CdGa4O7 (space group C2/c) was studied in SevenNet-l3i5 (machine-learned potential), where its bulk elastic modulus equals 108 GPa.
LiC₂HO₂ (010) (space group P1̄, #2) (4.7 Å thick layer) was studied in LDA (remark: doubtful: it includes the strain energy of another functional's geometry), where its surface energy σ equals 0.33 J m⁻².
Nb at the Ti position in a sheet of titanium sulfide TiS₂ (1 out of 12) was studied in PBEsol, where its workfunction equals 5.63 eV.
Within HSE06+D3, a nanosheet of ordered SnS₀.₅Se₁.₅ (space group Pmn2₁, #31) (1-layer) (remark: doubtful) is found to have a CBM depth below vacuum of 5.00 eV.
Pb at the Sn position in CaCuSn intermetallic (space group Pnma, #62) (1 out of 8) was studied in r2SCAN, where its lattice parameter along the a axis equals 7.413 angstrom, its unit-cell parameter b equals 4.568 angstrom, its length of lattice vector c equals 7.853 angstrom, its average of the 4 shortest interatomic distances from the doping site equals 2.774 angstrom and its relative change in volume per atom equals 0.619 %.
BaO₆SrTiZr (space group F4̄3m, #216) was studied in PBEsol, where its mean clamped-ion dielectric constant equals 5.519, its long-wavelength refractive index n∞ averaged over polarisation directions equals 2.349 and its birefringence n∥ − n⊥ relative to the optic axis equals 0.000.
Within MS-B86bl, a neutral Al-on-Ti antisite in Ti2MoAl (space group P4/mmm) (32-atom cell) is found to have a N(E) within ~0.4 eV of EF of 0.700 states/eV per atom.
Hg2SnGeAs2P2 (space group C2) was studied in AM05 (remark: doubtful: it includes the strain energy of another functional's geometry), where its energy of mixing ΔE_mix (reference states: Hg₂SnGeAs₄ and Hg₂SnGeP₄, both in space group I4̄) equals 3.670 meV/atom.
Fe at the W position (next to 2 Ge and 8 Si) in GeMoSi₃W (space group P4/mmm, #123) (1 out of 8) was studied in r2SCAN, where its N(E) within ~0.4 eV of EF equals 0.128 states/eV per atom, its spin polarization ratio near the Fermi energy equals 12.03 %, its total spin moment per cell equals 1.994 Bohr magnetons and its largest single-site spin moment (m_max) equals 2.058 Bohr magnetons.
Within HSE06, Au2AgZn (space group P4/mmm) (remark: doubtful: it includes the strain energy of another functional's geometry) is found to have a formation energy per atom of -0.17 eV per atom.
Within MACE-MPA-0 (machine-learned potential), HfTiAu8Zn6 (space group Cmmm) is found to have a θD from elastic constants of 169.7 K.
Within HSE06, the (100) surface of CaPtZnAl₂ intermetallic (space group I4mm, #107) (8.2 Å thick layer) (remark: doubtful: it includes the strain energy of another functional's geometry) is found to have a surface energy σ of 1.16 J m⁻².
Within PET-OMAD-S (machine-learned potential), Cd₈Mg₂S₆SeTe₃ (space group Pm, #6) is found to have a polycrystalline shear modulus in the Voigt-Reuss-Hill approximation of 15.29 GPa, an isotropic Young's modulus in the Voigt–Reuss–Hill (VRH) scheme of 41.63 GPa, a maximum phonon frequency at Γ (simulation cell) of 307.9 cm⁻¹, an energy of mixing ΔE_mix (reference states: MgCd₄S₃Se₂ and MgCd₄S₃Te₂, both in space group R3m) of 5.248 meV/atom, a ν (Hill average) of 0.361 and a speed of sound (longitudinal, polycrystalline) of 3.811 km s⁻¹.
MnCoPdAu6 (space group Cm) was studied in r2SCAN, where its ν (Hill average) equals 0.398, its speed of sound (longitudinal, polycrystalline) equals 3.508 km s⁻¹, its shear sound speed (polycrystalline) equals 1.443 km s⁻¹ and its θD from elastic constants equals 191.3 K.
Within HSE06, the (0001) surface of Ca3Mg4 (space group P63/m) (5.4 Å film) is found to have a computed electronic band gap of 0.00 eV.
Within LAK, Fe substituting for Al (site 1 of 2) in In2AlAs3 (space group Pm) (1 in 4) is found to have a computed largest energy gap near the Fermi level of 0.313 eV and a computed E_gap (HOMO-LUMO) of 0.313 eV.
Within HSE06, Ga4Al2PSb3As2 (space group P1) is found to have an energy of mixing ΔE_mix (reference states: Ga₄Al₂PAs₅ and Ga₄Al₂PSb₅, both in space group R3) of 19.92 meV/atom.
Within HISS, the (100) surface of nickel tantalum oxide NiTaO₄ (space group I4₁md, #109) (9.8 Å thick layer) (remark: doubtful: it includes the strain energy of another functional's geometry) is found to have a surface energy σ of 0.93 J m⁻².
The (100) surface of FeCoGa intermetallic (space group I4mm, #107) (4.3 Å thick layer) was studied in HSE12s, where its magnetization M equals 1.69 μB/atom.
Within HSE12s, ordered Sn₀.₅Ge₀.₂₅Si₀.₂₅ (001) (space group P2₁/m, #11) (hydrogen-terminated film, 20.9 Å thick) is found to have a computed lowest direct bandgap of 0.840 eV.
Ta at the Al position in purple gold (Al₂Au) (1 out of 32) was studied in r2SCAN, where its lattice parameter along the a axis equals 6.021 angstrom, its average of the 4 shortest interatomic distances from the doping site equals 2.646 angstrom and its relative change in volume per atom equals 0.524 %.
A neutral Hf-on-Zr antisite defect in ordered Hf₀.₅Zr₀.₅Ge (space group R3̄m, #166) (supercell of 28 atoms) was studied in vdW-DF3-opt1, where its N(E) within ~0.4 eV of EF equals 0.270 states/eV per atom.
Within HSE06, the (010) surface of yttrium aluminum chloride Y₄AlCl₅ (space group C2/m, #12) (3.7 Å thick layer) is found to have a CBM depth below vacuum of 2.64 eV.
The (110) surface of CaLa3Pt2 (space group Pmc21) (8.6 Å film) was studied in SG4, where its computed electronic band gap equals 0.00 eV.
Cl substituting for Se (next to 2 Pt and 1 Ta) in a sheet of TaPtS2Se2 (6.25% Cl) was studied in SOGGA, where its N(E) within ~0.4 eV of EF equals 0.352 states/eV per atom.
PoSe₃ (001) (space group Im3̄m, #229) (17.6 Å thick layer) was studied in SCAN+rVV10 (remark: doubtful), where its workfunction equals 5.36 eV.
Cu at the Co position in TiNbMoCo intermetallic (space group F4̄3m, #216) (1 out of 8) was studied in PBEsol, where its N(E) within ~0.4 eV of EF equals 0.744 states/eV per atom, its spin polarization ratio near the Fermi energy equals 2.84 % and its largest single-site spin moment (m_max) equals 0.146 Bohr magnetons.
Within r2SCAN, Ge at the Ni position (next to 4 Mn, 4 Ni and 4 Pt) in Mn₂FePt₃Ni₆ intermetallic (space group P4/mmm, #123) (1 out of 24) is found to have a N(E) within ~0.4 eV of EF of 0.528 states/eV per atom, a spin polarization ratio near the Fermi energy of -34.09 % and a largest single-site spin moment (m_max) of 3.769 Bohr magnetons.
Within r2SCAN, the (010) surface of YNiGa intermetallic (space group Pnma, #62) (8.5 Å thick layer) is found to have a surface energy σ of 1.47 J m⁻².
Within EAM (force field), Co2PdNi2 (space group I4/mmm) is found to have a cell volume per atom of 11.9 Å³ per atom.
Ru₇Rh₅ intermetallic (space group P3m1, #156) was studied in LDA, where its N(E) within ~0.4 eV of EF equals 1.039 states/eV per atom.
Within RS-DDH, a neutral H-site vacancy in AsFrH (space group C2/m, #12) (supercell of 36 atoms) (remark: doubtful) is found to have a computed largest energy gap near the Fermi level of 1.218 eV.